{"formula": "sublimation 1/2 Ga2(tBu)4(C2H4N)2(s) → GaC10H22N(g) (C2H4N has SMILES [CH-]=NC)", "case": "P21/c molecular crystal with 2 formula units in the primitive unit cell", "xc": "r2SCAN+rVV10//rev-vdW-DF2", "remark": "the same calculation in rev-vdW-DF2 missed its lab check on differences between like compounds", "static sublimation energy without vibrational contributions [kJ mol⁻¹]": 195.9, "sublimation enthalpy at 298 K from the static energy with a −2RT correction [kJ mol⁻¹]": 190.9}
{"formula": "the sublimation 2 VOF3(s) → V2F6O2(g)", "case": "layered structure, space group P21/c, 4 formula units per primitive cell", "xc": "r2SCAN-D4//rev-vdW-DF2", "remark": "the same calculation in rev-vdW-DF2 missed its lab check on differences between like compounds; the volume may be wrong, to judge by measurements", "static sublimation energy without vibrational contributions [kJ mol⁻¹]": 100.7, "ΔH_sub(298 K) [kJ mol⁻¹]": 96.2}
{"formula": "solid Ga(C7H11N2)(Me)2 (C7H11N2 has SMILES CN(C)Cc1ccc[n-]1)", "case": "molecular crystal, SG P21/c, 4 f.u./primitive cell, hypothetical packing modeled on the Al analog", "xc": "r2SCAN+rVV10//rev-vdW-DF2", "remark": "the same calculation in rev-vdW-DF2 missed its lab check on differences between like compounds", "static sublimation energy without vibrational contributions [kJ mol⁻¹]": 100.1, "sublimation enthalpy at 298 K from the static energy with a −2RT correction [kJ mol⁻¹]": 95.1}
{"formula": "BiCl₃(cr)", "case": "molecular crystal, space group Pnma", "xc": "PBE0-D4//rev-vdW-DF2", "remark": "the same calculation in rev-vdW-DF2 missed its lab check on differences between like compounds; the crystal's bond lengths may be wrong, to judge by measurements; the molecule's bonding changes as it leaves the crystal", "static sublimation energy without vibrational contributions [kJ mol⁻¹]": 128.8, "ΔH_sub(298 K) [kJ mol⁻¹]": 124.0, "DFT-D4 dispersion term in the electronic sublimation energy [kJ mol⁻¹]": 87.2}
{"formula": "solid C8H12Ge (SMILES C=[CH][Ge]([CH]=C)([CH]=C)[CH]=C)", "case": "molecular crystal, space group Pbca, 8 formula units per primitive cell, hypothetical packing copied from the Si analogue", "xc": "PBE0-D4//rev-vdW-DF2", "remark": "the same calculation in rev-vdW-DF2 missed its lab check on differences between like compounds", "static sublimation energy without vibrational contributions [kJ mol⁻¹]": 66.8, "sublimation enthalpy at 298 K from the static energy with a −2RT correction [kJ mol⁻¹]": 61.9, "DFT-D4 dispersion term in the electronic sublimation energy [kJ mol⁻¹]": 72.6}
{"formula": "solid C16H48O2Si8 (SMILES C[Si](C)(C)O[Si]1(C)[Si](C)(C)[Si](C)(C)[Si](C)(O[Si](C)(C)C)[Si](C)(C)[Si]1(C)C)", "case": "P21/c molecular crystal with 2 formula units in the primitive unit cell", "xc": "rev-vdW-DF2", "remark": "this method missed its lab check on differences between like compounds; this functional's sublimation energies depend on the pseudopotentials", "static sublimation energy without vibrational contributions [kJ mol⁻¹]": 137.9, "sublimation enthalpy at 298 K from the static energy with a −2RT correction [kJ mol⁻¹]": 132.9, "ΔE (crystal → unrelaxed gas-phase molecules) [kJ mol⁻¹]": 145.9, "energy of the gas-phase optimised molecule relative to the isolated molecule in its crystal conformation [kJ mol⁻¹]": -8.1}
{"formula": "Al(NH₃)Cl₃(cr)", "case": "molecular crystal, orthorhombic, Pbca, Z = 8", "xc": "PBE0-D4//rev-vdW-DF2", "remark": "the same calculation in rev-vdW-DF2 missed its lab check on differences between like compounds", "static sublimation energy without vibrational contributions [kJ mol⁻¹]": 111.5, "ΔH_sub(298 K) [kJ mol⁻¹]": 107.0, "DFT-D4 dispersion term in the electronic sublimation energy [kJ mol⁻¹]": 59.0}
{"formula": "solid La(diglyme)(hfac)3", "case": "molecular crystal (hypothetical), prototype: Pr analogue, space group: P21/c, f.u. per primitive cell: 4, disorder: approximated by an ordered model", "xc": "r2SCAN-D4//rev-vdW-DF2", "remark": "the same calculation in rev-vdW-DF2 missed its lab check on differences between like compounds", "static sublimation energy without vibrational contributions [kJ mol⁻¹]": 153.2, "sublimation enthalpy at 298 K from the static energy with a −2RT correction [kJ mol⁻¹]": 148.2, "DFT-D4 dispersion term in the electronic sublimation energy [kJ mol⁻¹]": 89.6}